At the rVV10 level, a neutral Se-on-S antisite (site 1 of 6) in TiSnS3Se (P3m1) (36-atom cell, from the pure elements) shows a ΔE$_{f}$ of 0.50 eV. At the r²SCAN+D3(BJ) level, a sheet of SbPO4 (P21/m) (2 layers) shows a computed E$_{g}$ (direct) of 4.774 eV. According to r²SCAN, WMo2Si6 (C222) has an E$_{f}$ of -0.37 eV/atom. According to PBEsol, ordered Sn$_{0.5}$Ge$_{0.5}$S$_{0.5}$Te$_{0.5}$(010) surface (Cm) (slab thickness = 8.4 Å) has a CBM depth below vacuum of 3.97 eV.